First-principles data

tungsten iron boride (W<sub>2</sub>FeB<sub>2</sub>) in P4/mbm, (100) surface plane, Fe-terminated, with B beneath and, on the other side, B-terminated, with W beneath | r2SCAN meta-GGA | mean surface energy γ: 3.31 J/m² | average of the principal surface stresses (mean of both faces, tension positive): 3.2 N/m
silver zinc fluoride (Ag<sub>2</sub>Zn<sub>2</sub>F<sub>7</sub>) in Fd-3m, (111) surface plane, terminated by 3 F, with AgZn<sub>3</sub> beneath and, on the other side, terminated by 3 F, with F beneath | r2SCAN meta-GGA | mean surface energy γ: 0.43 J/m² | average of the principal surface stresses (mean of both faces, tension positive): 1.7 N/m
intermetallic La<sub>4</sub>Bi<sub>3</sub> in I-43d, (100) surface plane, Bi-terminated, with 2 La beneath and, on the other side, terminated by 2 La, with 2 Bi beneath | r2SCAN+rVV10 | mean surface energy γ: 0.93 J/m² | average of the principal surface stresses (mean of both faces, tension positive): 0.2 N/m
CuMg<sub>3</sub>RhY<sub>3</sub>Zn in P-6, (0001) surface plane, Mg<sub>3</sub>RhZn-terminated, with Y<sub>3</sub>Cu beneath and, on the other side, Y<sub>3</sub>Cu-terminated, with Mg<sub>3</sub>RhZn beneath | r2SCAN meta-GGA | mean surface energy γ: 1.18 J/m² | average of the principal surface stresses (mean of both faces, tension positive): 1.1 N/m
intermetallic BaAg<sub>2</sub>In<sub>5</sub> in Immm, (011) surface plane, Ba-terminated, with In beneath and, on the other side, In-terminated, with Ag beneath | r2SCAN meta-GGA | mean surface energy γ: 0.73 J/m² | average of the principal surface stresses (mean of both faces, tension positive): 0.9 N/m
SrCa3F8 in Pm-3m, (221) surface, ending in half a plane of F over 2 Ca and, on the other side, ending in half a plane of F over SrCa | r2SCAN meta-GGA | mean surface energy γ: 0.58 J/m² | occupied surface-state level above the bulk VBM: 0.26 eV | average of the principal surface stresses (mean of both faces, tension positive): 1.1 N/m
intermetallic Sr<sub>8</sub>Rh<sub>5</sub> in Pm-3m, (100) surface plane, terminated by 4 Sr, with 3 Rh beneath and, on the other side, terminated by 2 Rh, with 4 Sr beneath | r2SCAN meta-GGA | mean surface energy γ: 0.80 J/m² | average of the principal surface stresses (mean of both faces, tension positive): -1.2 N/m
Nb2Ir2InSb in I-42d, (101) surface, ending in Ir over NbSb and, on the other side, ending in NbSb over Ir | r2SCAN meta-GGA | mean surface energy γ: 2.29 J/m² | average of the principal surface stresses (mean of both faces, tension positive): 2.2 N/m